Simulation summary

| Crystal | System | Theory | Remark | Mean nearest-neighbor distance of Ca [Å] | Displacement of Ca from the lattice site [Å] | Mean nearest-neighbor distance of the replaced atom in the undoped host [Å] |
|---|---|---|---|---|---|---|
| InAs (F-43m) with Ca on 6.25% of the In sites (1.1×10²¹ cm⁻³) | periodic array of neutral dopants, at the undoped r2SCAN+rVV10 lattice, site symmetry -43m | r2SCAN | not checked against measurements | 2.786 | 0.00 | 2.634 |